Simulation summary

compound	space group	system	theory	remark	result
B4 Cr1 V1	Pmma, orthorhombic	-	MACE-MPA-0 (machine-learned potential)	-	Voigt–Reuss–Hill shear modulus 203.2 GPa; Hill-averaged Young's modulus 490.8 GPa; Hill-averaged Poisson ratio 0.207; polycrystalline longitudinal sound velocity 10.22 km s⁻¹; polycrystalline transverse sound velocity 6.212 km s⁻¹; Debye temperature from elastic constants 1036 K
Ag2 Ba1 S1 Se3 Ti1	Cm, monoclinic	-	r2SCAN	-	effective mass of electrons 0.75 m₀
InB3N2As2	Pmm2	-	PET-MAD-S 1.6+D3(BJ) (machine-learned potential)	-	softest optical mode frequency at q = 0 (negative if unstable) -431.0 1/cm
B1 Fe5 Ge2	I4/mcm, tetragonal	+3% (100) biaxial strain, out-of-plane dimension fixed	r2SCAN	-	net magnetic moment μ 1.50 μB per atom
As2 Ba1 Na4	R-3m, rhombohedral	biaxially strained by +3% in the (10-10) plane	HSE06	-	average volume per atom 28.2 A^3/atom
Ca2 S3 Zn1	P-3m1, trigonal	-	WC	without LO-TO splitting	highest-frequency Γ mode without LO–TO splitting 333 1/cm
Cr1 Cu1 Ga2 Ir2 Ti2	P-4m2, tetragonal	-	PBEsol	-	average volume per atom 13.7 A^3/atom
Al2 Pb1 Rb2 Sn1	P4mm, tetragonal	-	vdW-DF2	doubtful	DOS near E_F (about ±0.2 eV) 0.204 states/eV per atom
Co3 Si1 U2	P6_3/mmc, hexagonal	biaxially strained by +2.4% in the (0001) plane	LDA	-	DOS near E_F (about ±0.4 eV) 1.694 states/eV per atom; largest atomic spin magnetic moment 0.001 μB
BaMgAu	P-62m	+3% uniaxial strain along [11-20], other dimensions held	r2SCAN	-	mean nearest-neighbor separation 3.058 angstrom; shortest Mg–neighbor distance in the first coordination shell 2.829 angstrom; maximum first-shell bond length around magnesium 3.685 angstrom
Pd1 Si1 Ti1	Pnma, orthorhombic	-	PBEsol	-	B_0 182 GPa
C8H7NO2	P2_1, monoclinic	-	r²SCAN+D4	-	E_form -0.27 eV atom⁻¹
YMgAl4	F-43m	on the lattice of CaMgAl4	r2SCAN	-	B_0 70 GPa
Mn1 Mo1 Ni2 Ti4	P4/mmm, tetragonal	-	SevenNet-l3i5 (machine-learned potential)	without LO-TO splitting	highest-frequency Γ mode without LO–TO splitting 258 1/cm
Sc4SSe5	C2/m	+2.4% uniaxial strain along [100]	HSE06	doubtful	calculated minimum vertical band gap 0.578 eV
As1 B1 Mn1 O1	Pmc2_1, orthorhombic	at a pressure of 12 GPa	PBEsol	-	largest atomic spin magnetic moment 2.956 μB
K1 O1	Cmce, orthorhombic	ε_[100] = -0.75%, uniaxial	PBEsol	doubtful	directionally averaged hole effective mass (harmonic mean) 3.742 m₀
Cu1 Ga1 O6 Si2	R3, rhombohedral	at a pressure of 20 GPa	TASK	-	effective mass of electrons 0.45 m₀
Sc6 Si2 Sn1 Zn6	C2/m, monoclinic	-	vdW-DF-cx	doubtful: it includes the strain energy of another functional's geometry	E_form -0.45 eV atom⁻¹
CaPd5	F-43m	-	PBEsol	-	E_form -0.29 eV atom⁻¹
Re1 S6 Ta2	Cm, monoclinic	-	HSE06+D3(BJ)	-	E_form -1.20 eV atom⁻¹
SiC2N4	Pn-3m	+1.2% biaxial strain in the (111) plane	HSE06	-	lattice parameter a 6.627 angstrom; crystallographic density D_x 1.235 g/cm^3; mean nearest-neighbor separation 1.267 angstrom; shortest C–neighbor distance in the first coordination shell 1.199 angstrom; maximum first-shell bond length around carbon 1.199 angstrom; (111) out-of-plane strain -2.829 %
Pd2 Te3	R-3, rhombohedral	-	PET-OMAD-S (machine-learned potential)	-	E_form -0.33 eV atom⁻¹
C15H15N3O2	P-1, triclinic	at a pressure of 1 GPa	vdW-DF-C09	-	effective mass of electrons 3.11 m₀